RPBE + harmonic transition-state theory on rescaled rev-vdW-DF2 geometries and vibrations run on outward diffusion of F at the Mo(100) surface, the most weakly bound atom of an adsorbed layer of 10.1 F atoms/nm² (8 per cell), with the others left on the surface, from its most stable site up to 2.15 Å deep to that on the surface (remark: not checked against measurements; a lower route may have been missed; the saddle leads to a state with another adatom moved; almost no barrier, so only a formal rate) finished: log₁₀(k/s⁻¹) at 200 °C = 13.0, log₁₀(k/s⁻¹) at 300 °C = 13.1, log₁₀(k/s⁻¹) at 400 °C = 13.1